1. orthorhombic Sc₂TiO₅ (Cmcm), temperature: 300: r²SCAN phonon thermal conductivity along the c axis at room temperature from r2SCAN Boltzmann transport calculations 9.75 W/(m·K)